First-principles data

Crystal, System, Theory, Remark, Binding energy (positive if bound) relative to 4 free H atoms (charge 0 before and after) [eV], Binding energy (positive if bound) relative to 4 free H atoms (Fermi level at the VBM of 4H-SiC) [eV], Binding energy (positive if bound) relative to 4 free H atoms (Fermi level at mid-gap of 4H-SiC) [eV]
Si vacancy with added 4 H near the interface of SiO2 on the polar faces of 4H-SiC, "d = 0.7 Å into 4H-SiC, interface 1: SiO2/Si-face 4H-SiC(0001)", DFT (r2SCAN), one site in one model; the defect moves or rebonds away from this site; includes a wider rearrangement of the stack; not checked against measurements, 15.74, 13.27, 15.20